First-principles data

We ran DFT-LDA on CdO6Zn5 (space group No. 156) and found that its elastic constant C44 is 27.37 GPa, its Poisson's ratio (Hill average) is 0.391, its longitudinal speed of sound in a polycrystal is 5.635 km/s, its transverse speed of sound in a polycrystal is 2.381 km/s and its elastic Debye temperature is 350.8 K.
When AlO3Sc (space group No. 148) is calculated with MACE-MPA-0 (machine-learned potential), the elastic constant C44 is 98.22 GPa, the Poisson's ratio (Hill average) is 0.288, the longitudinal speed of sound in a polycrystal is 9.158 km/s, the transverse speed of sound in a polycrystal is 4.995 km/s and the elastic Debye temperature is 762.5 K. Measurements on AlO3Sc (perovskite, Pnma) find a longitudinal speed of sound of 10.08 km/s (isotropic aggregate value) and a transverse speed of sound of 5.72 km/s (isotropic aggregate).
When Zr2Sc2InGa (space group P-6m2) is calculated with MACE-MPA-0 (machine-learned potential), the elastic constant C44 is 54.65 GPa, the highest zone-centre vibration of the computed cell is 236.0 cm⁻¹ and the energy of mixing from Sc4InGa and Zr4InGa in the P-6m2 structure is 53.13 meV/atom.
We ran DFT (PBE) on Al2RhRu (space group No. 123) and found that its elastic constant C44 is 117.7 GPa and its Poisson's ratio (Hill average) is 0.260.
We ran PET-OMat-S (machine-learned potential) on AlAsFe6N2 (space group No. 121) and found that its elastic constant C44 is 63.27 GPa.
When hcp Zn is calculated with PET-OMAD-S (machine-learned potential), the elastic constant C44 is 23.05 GPa, the Poisson's ratio (Hill average) is 0.346, the longitudinal speed of sound in a polycrystal is 3.906 km/s, the transverse speed of sound in a polycrystal is 1.896 km/s and the elastic Debye temperature is 262.2 K. In the lab, it shows a C44 of 38.3 GPa (single crystal, 298 K, adiabatic), a Poisson's ratio of 0.251 (polycrystal), a longitudinal speed of sound of 4.2 km/s, a transverse speed of sound of 2.44 km/s (298 K) and a Debye temperature of 308 K (calorimetric, from low-temperature heat capacity).
We ran PET-OMat-S (machine-learned potential) on BrCo2P (space group No. 187) and found that its elastic constant C44 is 7.79 GPa.
When Al2As3Ga2Sb (space group No. 156) is calculated with PET-MAD-S 1.6 (machine-learned potential), the elastic constant C44 is 30.63 GPa and the highest zone-centre vibration of the computed cell is 373.7 cm⁻¹.
When Al10MoNb (space group No. 148) is calculated with PET-OMat-S (machine-learned potential), the elastic constant C44 is 98.42 GPa and the Poisson's ratio (Hill average) is 0.195.
We ran MACE-MPA-0+D3(BJ) (machine-learned potential) on ferroelectric LiO3Ta and found that its elastic constant C44 is 96.31 GPa, its Poisson's ratio (Hill average) is 0.216, its longitudinal speed of sound in a polycrystal is 5.781 km/s, its transverse speed of sound in a polycrystal is 3.478 km/s and its elastic Debye temperature is 521.8 K. Experimentally, it has a C44 of 96.8 GPa (trigonal, single crystal), a Poisson's ratio of 0.207 (trigonal, 298 K, Hill average of single-crystal elastic constants), a longitudinal speed of sound of 6.19 km/s, a transverse speed of sound of 3.514 km/s (trigonal, 298 K, Hill average of single-crystal elastic constants) and a Debye temperature of 452 K (diffraction, tantalum-rich crystal, X-ray Debye-Waller factor).
When CoIrSi2Y (space group No. 119) is calculated with PET-OMat-S (machine-learned potential), the elastic constant C44 is 99.20 GPa, the Poisson's ratio (Hill average) is 0.250, the longitudinal speed of sound in a polycrystal is 5.832 km/s, the transverse speed of sound in a polycrystal is 3.368 km/s and the elastic Debye temperature is 444.4 K.
When In3P2Sb (space group No. 156) is calculated with DFT (PBEsol) (remark: doubtful), the elastic constant C44 is 22.55 GPa, the Poisson's ratio (Hill average) is 0.324, the Vickers hardness (empirical estimate) is 3.339 GPa, the longitudinal speed of sound in a polycrystal is 4.058 km/s, the transverse speed of sound in a polycrystal is 2.069 km/s and the elastic Debye temperature is 226.5 K.
We ran SevenNet-0 (machine-learned potential) on MgZnHfSnO6 (space group R3) and found that its elastic constant C44 is 72.96 GPa, its highest zone-centre vibration of the computed cell is 689.4 cm⁻¹, its energy of mixing from Zn2HfSnO6 and Mg2HfSnO6 in the R3 structure is -1.387 meV/atom, its Poisson's ratio (Hill average) is 0.302, its longitudinal speed of sound in a polycrystal is 6.148 km/s and its transverse speed of sound in a polycrystal is 3.275 km/s.
We ran PET-OMat-S (machine-learned potential) on HfLi2O6W (space group No. 146) and found that its elastic constant C44 is 110.2 GPa, its Poisson's ratio (Hill average) is 0.211, its longitudinal speed of sound in a polycrystal is 5.930 km/s, its transverse speed of sound in a polycrystal is 3.588 km/s and its elastic Debye temperature is 531.3 K.
We ran PET-MAD-S 1.6 (machine-learned potential) on Cu2IN2Sc (space group No. 187) and found that its elastic constant C44 is 26.65 GPa, its Poisson's ratio (Hill average) is 0.358, its longitudinal speed of sound in a polycrystal is 5.041 km/s, its transverse speed of sound in a polycrystal is 2.370 km/s and its elastic Debye temperature is 326.3 K.
When As5Ga4In3P2 (space group No. 160) is calculated with PET-OMAD-S (machine-learned potential), the elastic constant C44 is 26.32 GPa, the Poisson's ratio (Hill average) is 0.285 and the Vickers hardness (empirical estimate) is 4.666 GPa.